Calculated properties

Compound	Space group	Functional	Remark	Result
Fd-3m LaRh2(110) on P-4m2 InGaSb2(100) [zincblende (110)], fit 2	-	r2SCAN+rVV10 with HSE06 band edges	this method failed a lab check: a barrier's change between two metals on one substrate	barrier height ΦBn 0.0376 eV; barrier height ΦBp 0.0749 eV
FeSr on amorphous Al2O3	-	r2SCAN	a learned potential made the glass	vacuum work function of the separated metal slab 2.57 eV; unrelaxed work of separation 2.02 J/m^2
I4/mmm TiAl3(112) on P21/c HfO2(10-1)	-	r2SCAN+rVV10 with HSE06 band edges	this method failed a lab check: a barrier's change between two metals on one substrate	barrier height ΦBn 1.63 eV; barrier height ΦBp 4.04 eV
vanadium aluminum carbide (0001) (P63/mmc) on gold(111) (Fm-3m)	-	r2SCAN+rVV10	-	interface separation energy 4.46 J/m^2; shortest interatomic distance across the interface 2.75 Å; Φ(film) − Φ(substrate) -0.396 eV
R-3m PdCoO2(0001) on Pa-3 PtP2(100)	-	r2SCAN+rVV10	this method failed a lab check: work of separation	interface separation energy 4.09 J/m^2
sodium(100) (Im-3m) on VIr3(100) (Pm-3m)	-	r2SCAN+rVV10	-	interface separation energy 1.91 J/m^2; shortest interatomic distance across the interface 2.86 Å; Φ(film) − Φ(substrate) -2.49 eV
P-3m1 CaZn2P2(10-11) on P4/nmm Bi2OS2(001)	-	r2SCAN+rVV10	-	interface separation energy 0.663 J/m^2; shortest interatomic distance across the interface 2.62 Å; interface dipole Δ 0.0248 eV
Pd7Se4(010) (P21212) on titanium carbide (100) (Fm-3m)	-	r2SCAN+rVV10	-	interface separation energy 1.63 J/m^2; shortest interatomic distance across the interface 2.01 Å; Φ(film) − Φ(substrate) 0.393 eV
ScPd3(111) (Pm-3m) on MgB9N(0001) (R-3m)	-	r2SCAN+rVV10	-	shortest interatomic distance across the interface 2.25 Å; interface dipole Δ 0.444 eV
hafnium nitride (100) (Fm-3m) on GeAsSe(001) (Pnna)	-	r2SCAN+rVV10	this method failed a lab check: work of separation	interface separation energy 1.16 J/m^2
Y5Al2Bi2	Cmce	r2SCAN	-	G 33 GPa; Young's modulus 84 GPa
zirconium disilicide (010) (Cmcm) on Ti2AlN(0001) (P63/mmc), fit 2	-	r2SCAN+rVV10	-	interface separation energy 5.42 J/m^2; shortest interatomic distance across the interface 2.56 Å; Φ(film) − Φ(substrate) 0.158 eV